Simulation summary

Within LAK on r²SCAN geometries, an O atom (bonded to 2 In and 1 Zn; 2.69 Å from the defect) at interstitial H (charge -1; as H on metal; nearest metals In at 1.8 Å, Zn at 2.0 Å, Zn at 2.4 Å, Zn at 2.5 Å and In at 3.2 Å) in amorphous InGaZnO4 with a low mass density of 5.24 g cm⁻³ (remark: such values missed their lab check; a learned potential made the glass; usually not the lowest form at this charge) is found to have a ¹⁷O C_Q of 4.93 MHz.